Simulation summary

La₅AuGa₄Al₁₅ (space group I4mm, no. 107) was studied in r²SCAN, where its width of hyperbolic range equals 0.00 eV and its mean interband ε2 from 800 to 2500 nm equals 46.
Within r²SCAN, Ti2Fe3Zn (space group P63/mmc) is found to have a width of hyperbolic range of 0.00 eV and a mean interband ε2 from 800 to 2500 nm of 43.
ordered Mg₀.₆₂₅Hg₀.₃₇₅ (space group P6₃/mcm, no. 193) was studied in r²SCAN, where its width of hyperbolic range equals 0.00 eV and its mean interband ε2 from 800 to 2500 nm equals 74.
Y₂Co₂Zn (space group Immm, no. 71) was studied in r²SCAN, where its width of hyperbolic range equals 0.00 eV and its mean interband ε2 from 800 to 2500 nm equals 29.